First-principles data

Crystal & System & Method & Remark & Core-level O 1s binding energy (from the vacuum level of the adsorbate-free surface, calibrated to one measured line) [eV] & Core-level O 1s binding-energy shift (relative to the substrate's own line) [eV] \\
\hline
amorphous SiO$_2$ surface at a coverage of 4.1 OH per nm² & surface O atom (bonded to Si, and to C of the adsorbate; accepting an H bond from O; 0.9 Å below the adsorbate-free surface's top heavy atom) beside reacted HCHO (inserted into a surface Si-O bond), coverage = 0.69/nm2 & HSE06 ΔSCF on r²SCAN+rVV10 geometries & its lab check passed, but had no case like this; one small patch, and a learned potential made the glass; the surface is metastable, as it has a lower form; other products may be lower & 538.80 & 0.63 \\